DFT results

tin silicide (SnSi3) (P-3m1) / DFT-PBE / a: 4.056 Å / unit-cell parameter c: 13.45 Å / mass per unit volume: 3.518 g cm⁻³ / average nearest-neighbour interatomic distance: 2.435 Å / shortest distance between non-H atoms: 2.372 Å
Ga3AlAsP2Sb (Pmm2) / PET-OMat-S (machine-learned potential) / E_f: -0.33 eV atom⁻¹